a free-standing (110) film of 6 cation layers cut from tetragonal (P42/nmc) Hf0.5Zr0.5O2, indexed on a 3.6 × 3.6 × 5.2 Å cell, Hf and Zr in alternate planes, with 1 HF taken up on each face per 26 Å² cell
functional: r²SCAN+rVV10
remark: not checked against measurements; it may have no barrier to the lower form; only metastable
mean cation–F bond length for 2-coordinate F at the surface: 2.12 Å
mean Bader charge q_B of μ_2-F at the surface: -0.75 e
mean cation–O bond length for 2-coordinate O at the surface: 2.00 Å
mean Bader charge q_B of μ_2-O at the surface: -1.22 e
mean cation–O bond length for 3-coordinate O at the surface: 2.16 Å
mean Bader charge q_B of μ_3-O at the surface: -1.36 e

isolated slab with 8 metal-atom layers built from bulk ferroelectric Pca21 HfO2 in the (101) orientation, polar axis c, with 2 × (F⁻ added on the positive face and O replaced by F on the negative face) per 36 Å² cell
functional: r²SCAN+rVV10
remark: not checked against measurements; it may have no barrier to the lower form; only metastable
⟨d_M–F⟩ for μ_2-F at the positive polar surface: 2.16 Å
mean QTAIM charge of F with 2 nearest-neighbour cations at the polarisation's positive face: -0.77 e
⟨d_M–O⟩ for μ_2-O at the positive polar surface: 1.97 Å
mean QTAIM charge of O with 2 nearest-neighbour cations at the polarisation's positive face: -1.19 e
⟨d_M–O⟩ for μ_3-O at the positive polar surface: 2.12 Å
mean QTAIM charge of O with 3 nearest-neighbour cations at the polarisation's positive face: -1.30 e